Calculated properties

TaVSe5 (tantalum vanadium selenide) (Pm), (001)-plane biaxial strain: -1% / DFT-LDA (remark: doubtful: the gap is so narrow that the bands may be inverted) / conduction-band effective mass: 1.44 m_0
InGa3Se3S (P3m1) / DFT-LDA / conduction-band effective mass: 0.10 m_0
CdZnSSe (P3m1), (11-20)-plane biaxial strain: +1.5% / GGA-PBE / conduction-band effective mass: 0.09 m_0
GaAl3PAs3 (Cm) / GGA-PBE (remark: doubtful) / conduction-band effective mass: 0.12 m_0
KScZr2O6 (Amm2) / r²SCAN+D3(BJ) / conduction-band effective mass: 1.63 m_0
SnGeSi2O8 (Pmmm), +0.8% uniaxial deformation along [010] / rSCAN / conduction-band effective mass: 0.32 m_0
CsRbSc2Se4 (cesium rubidium scandium selenide) (C2/m), -1% uniaxial deformation along [001] / GGA-PBE (remark: doubtful) / conduction-band effective mass: 0.64 m_0
AuHO (Aem2), -0.8% biaxial strain in the (100) plane / PBE+D3 (remark: doubtful: the gap is so narrow that the bands may be inverted) / conduction-band effective mass: 0.70 m_0
SnGeSiO6 (P2) / GGA-PBE / conduction-band effective mass: 0.49 m_0
Li8S3O (Pm-3m), (001)-plane biaxial strain: +0.75% / GGA-PBE / conduction-band effective mass: 0.47 m_0
BeCdZnTe3 (beryllium cadmium zinc telluride) (P3m1) / RPBE+D3 / conduction-band effective mass: 0.11 m_0
1:2 ordered perovskite Ba3MgNb2O9, uniaxial [0001] strain of -3.6%, laterally clamped / DFT-LDA / conduction-band effective mass: 0.66 m_0